Simulation summary

1. graphite (0001), one impact of a neutral 5 eV Ar atom, incident at 45° from the normal, on a line that passes 1.47 Å from C at the top and 0.92 Å from C at the top, slab at 0 K: r2SCAN molecular dynamics (remark: the total energy wasn't well conserved; one trajectory, not a mean) maximum recoil energy of any C target atom 0.32 eV